{"compound": "amorphous InGaZnO_x (In/Ga/Zn molar ratio 4/2/3)", "system": "H atom (neighbours In at 1.79 Å (which has 5 O), In at 2.13 Å (3 O), In at 2.30 Å (6 O); nearest O at 2.56 and 2.64 Å) at an O vacancy holding one H (charge -1; as H on metal; the missing O was bonded to 3 In; nearest metals In at 1.7 Å, In at 2.1 Å, In at 2.3 Å, Ga at 3.0 Å and Zn at 3.1 Å)", "method": "LAK on r2SCAN geometries", "remark": "such values missed their lab check, which had only other elements; a learned potential made the glass; it may ionize in a larger cell; metals trap two of the electrons, and in HSE06 such forms are almost never as stable as charge +1", "NQCC C_Q for ²H [MHz]": 0.058, "η (EFG)": 0.34}
{"compound": "non-crystalline In2O3", "system": "O atom (bonded to 3 In; 3.95 Å from the defect) (the higher in coupling of 2 such) at interstitial H (charge +1; as a hydroxyl; nearest metals In at 2.6 Å, In at 2.6 Å, In at 2.7 Å, In at 3.1 Å and In at 3.3 Å)", "method": "r²SCAN", "remark": "such values missed their lab check; a learned potential made the glass", "¹⁷O quadrupole coupling C_Q (eQV_zz/h) [MHz]": 5.24, "η (EFG)": 0.67}
{"compound": "fluorinated α-Al2O3(1-102), with 8.2 terminal F and 8.2 bridging F per nm²", "system": "etch step *AlF3 + *O + HF(g) + HF(g) → *AlF3-F + *O-H + HF(g) (HF splitting its H-F bond over AlF3 and O, with a second HF as the proton's relay), 1.22 nm² cell", "method": "r2SCAN+rVV10", "remark": "not checked against measurements; the surface is metastable, as it has a lower form", "reaction energy at infinite separation of both reactants and products [eV]": -1.56}
{"compound": "low-cristobalite SiO2 (101) facet carrying trimethylsilyloxy groups at 2.4/nm² and OH at 2.4/nm²", "system": "C atom (in C5H10O2; bonded to 3 H and C; one of 3 alike) of reacted tBuCOOH (turned into C6H13O2 (with CH3 from the slab, on Si)), surface concentration Γ = 0.61 nm⁻²", "method": "PBEsol ΔSCF on r2SCAN+rVV10 geometries", "remark": "not checked against measurements; one of several forms of this termination; other products may be lower", "core-level C 1s binding-energy shift (relative to C bonded to 3 H and C in gaseous tBuCOOH) [eV]": -0.87}
{"compound": "tantalum carbide", "space_group": "Fm-3m", "system": "F trapped at a vacancy of Ta, F next to 5 Ta and 7 C, host C displaced off the lattice sites, including the vacancy's formation, F taken from HF with release of H2, removed Ta referred to the pure element", "method": "RPBE on rescaled r2SCAN geometries", "remark": "not checked against measurements", "heat of solution without zero-point correction [eV]": 6.06, "E_sol incl. r2SCAN ZPE [eV]": 5.99}
{"compound": "clean (100)-oriented tungsten surface", "system": "one impact of a neutral 25 eV He atom, incidence: normal, impact parameters: 0.81 Å (first-layer W) and 1.67 Å (W, 1.5 Å deep), slab temperature: 0 K, depth origin: topmost host atom, positive downward", "method": "r2SCAN molecular dynamics", "remark": "one trajectory, not a mean", "projectile depth at 0.4 fs [Å]": -3.42, "projectile depth at 2.2 fs [Å]": -2.77, "projectile depth at 4.1 fs [Å]": -2.12, "projectile depth at 6 fs [Å]": -1.47, "projectile depth at 8 fs [Å]": -0.84, "projectile depth at 10.5 fs [Å]": -0.42}
{"compound": "atomic nickel adsorbed as a layer on Al/Ni-terminated NiAl(110)", "system": "0.94 nm² surface supercell", "method": "r2SCAN+rVV10//rev-vdW-DF2", "remark": "not checked against measurements", "mean formation energy per adsorbate under Ni-rich conditions (μ_Ni of the bulk solid) at 1.1 nm⁻² [eV]": 1.18}
{"compound": "regular Al–O bond near the interface between amorphous InGa3Zn2O8 and amorphous Al2O3 on top of it", "system": "0.1 Å into the amorphous InGa3Zn2O8 from interface 1, total charge 0, reaction: among the atoms of Al-O + H2, a step that breaks In-O and H-H and forms In-H, Zn-O and O-H", "method": "r2SCAN+rVV10", "remark": "one path at one site in one model; not checked against measurements", "total-energy change from initial to final state [eV]": 0.92}
{"compound": "beta-silicon nitride", "space_group": "P63/m", "system": "As(N), charge -1, spin 1/2, on the N site with 3 Si at a mean 1.74 Å, about C1 symmetry, nucleus: Si with 4 N at 1.73 to 1.76 Å, 3.17 Å from the atom with the most spin", "method": "HSE06", "remark": "this charge is never the stable one; the isotropic part lacks core polarization", "isotropic hyperfine interaction with the ²⁹Si nucleus [MHz]": -81.8, "anisotropic part b of the silicon-29 hyperfine interaction (where A∥ = a + 2b) [MHz]": -3.65}
{"compound": "polar Pca2₁ Hf0.5Zr0.5O2 with cation-site fractions of 3.12% Al and 3.12% Ta", "system": "fully relaxed Hf15Zr15AlTaO64 supercell, one special quasi-random structure", "method": "LDA", "remark": "not checked against measurements", "B_VRH [GPa]": 225, "G_VRH [GPa]": 112}
{"compound": "Cu (111), bare", "system": "reaction Hf(OiPr)4 → Hf(OiPr)3* + OiPr* (Hf(OiPr)4 = tetraisopropoxohafnium), 1.48 nm² surface unit cell", "method": "RPBE//r2SCAN+rVV10", "remark": "not checked against measurements", "energy of the adsorbed products relative to the separated reactants [eV]": 1.57}
{"compound": "InGaZnO4 in a low-density amorphous state at 4.75 g/cm³", "system": "Ga atom (bonded to 4 O at 1.84 to 1.86 Å), defect-free, melt-quenched sample 3", "method": "r²SCAN", "remark": "such values missed their lab check; a learned potential made the glass", "C_Q (e²qQ/h) of ⁷¹Ga [MHz]": -4.1, "η (EFG)": 0.50}
{"compound": "γ-InSe", "space_group": "R3m", "system": "interstitial Mo", "method": "r2SCAN+rVV10 with HSE06 band edges", "remark": "a lower state may be missing; such peaks were too low in GaN", "free-to-bound emission peak (radiative hole capture, initial q = +1) [eV]": 0.56}
{"compound": "anatase-type TiO2 with Ti-site co-doping by 1 La and 1 Ta per 8 formula units", "system": "space group P1, fully optimized lattice, most stable atomic arrangement found", "method": "r2SCAN+rVV10", "remark": "not checked against measurements", "oxygen character of the valence-band-edge states": 0.96, "fractional contribution of titanium to the conduction band edge": 0.93}
{"compound": "loss of one H atom from adsorbed AlH(CH3)2Cl to the Al/Ir-terminated IrAl(110) surface, leaving Al(CH3)2Cl* and H*", "method": "harmonic transition-state theory on optB88-vdW//rev-vdW-DF2", "remark": "the same calculation in rev-vdW-DF2 missed its lab check on barriers", "log10 kb (s⁻¹ per site, unit coverages) at 300 °C": 10.7}
{"compound": "Ru(0001) with no preadsorbed species", "system": "band of the antisymmetric deformation of CH3 bonded to N (mixed with the umbrella of CH3 bonded to N; the higher in wavenumber of 2 such; 15 modes per cell) at the reacting site after the step Hf(NMe2)4 → Hf(NMe2)3* + NMe2*, 1.0 nm² supercell", "method": "r2SCAN+rVV10", "remark": "not checked against measurements; the product may have lower forms", "infrared intensity per cell for polarization perpendicular to the surface [km/mol]": 4.8}
{"compound": "reaction Al(N(CH3)2)(CH3)* → Al(N(CH3)2)* + CH3* on Al/Sc-terminated Al3Sc(111)", "method": "rev-vdW-DF2", "remark": "this method puts whole depositions too far uphill", "reaction energy at infinite separation of the adsorbed species [eV]": 0.64}
{"compound": "non-crystalline Ga2O3", "system": "O atom (neighbours Ga at 1.88 Å (which has 4 O), Ga at 1.89 Å (4 O), Ga at 2.09 Å (4 O); 2.35 Å from the defect) at an O vacancy holding one H (charge 0; as H on metal; the missing O was bonded to 3 Ga; nearest metals Ga at 1.8 Å, Ga at 1.8 Å, Ga at 2.5 Å, Ga at 3.1 Å and Ga at 3.4 Å)", "method": "HSE06 on r2SCAN geometries", "remark": "a learned potential made the glass; this form is never the stable one in HSE06", "s contribution to the local spin moment in the PAW sphere [electrons]": 0.009, "p-electron spin moment of the atom within its PAW sphere [electrons]": 0.047}
{"compound": "CaIn intermetallic", "space_group": "Pm-3m", "system": "r2SCAN lattice parameters and atomic positions", "method": "r2SCAN + spin-orbit coupling + Boltzmann transport with a constant mean free path", "remark": "the same calculation in r2SCAN missed its lab check; the lattice has imaginary phonons at 295 K in one or more functionals; the mean Hall coefficient's sign depends on the scattering that is assumed", "initial slope dρ_H/dB of the ordinary Hall resistivity at 295 K (negative if electron-like) [×10⁻¹⁰ m³/C]": 0.738}
{"compound": "gaseous TiCl4", "system": "name: titanium tetrachloride", "method": "B2GP-PLYP-D3(BJ)//ωB97X-D3(BJ)", "remark": "not checked against measurements", "adiabatic ionization energy [eV]": 11.29, "electron affinity at the fixed neutral geometry [eV]": 2.07, "adiabatic EA [eV]": 2.64, "first VDE of the corresponding monoanion [eV]": 3.03}
{"compound": "second transition state in the aqueous oxidation of the Si-Ge bond of SiF3-GeH3 (a cluster model of SiGe) by H2O2", "system": "3 further explicit waters, etchant at 1 mol/L, multistep oxidation; at this point: Ge-O forms, Si-Ge breaks, O-O breaks and H transfer", "method": "B3LYP-D4/C-PCM", "Si-Ge bond distance (bond to the leaving group) [Å]": 2.499, "abs(ν_imag) [cm⁻¹]": 381}
{"compound": "CH3 on Rh(211)", "system": "1.07 nm² surface supercell", "method": "optB88-vdW//rev-vdW-DF2", "remark": "the surface itself rearranges; at best metastable in rev-vdW-DF2", "average adsorption energy per adsorbate at a coverage of 14.1 nm⁻² (negative if bound) [eV]": -1.34}
{"compound": "dissociative attachment of a free electron to IrF(CO)2 (gas phase, products Ir(CO)2⁻ and F)", "method": "PBE0-D3(BJ)//ωB97X-D3(BJ)", "remark": "not checked against measurements", "thermodynamic threshold energy at 0 K [eV]": 2.64}
{"compound": "clean 2×1 surface of pseudomorphic Si0.5Ge0.5(001) with the Si in-plane lattice parameter (in-plane strain −2.0%)", "system": "reaction BH3(g) → BH2* + H* (dissociative adsorption) at the two atoms of one dimer (bare Ge and bare Ge), surface cell area 2.36 nm²", "method": "r2SCAN+rVV10", "remark": "not checked against measurements; one random arrangement of the alloy", "ΔE_ads before reaction (negative if bound) [eV]": -1.46, "E_rxn (product vs. separated reactants) [eV]": -1.43}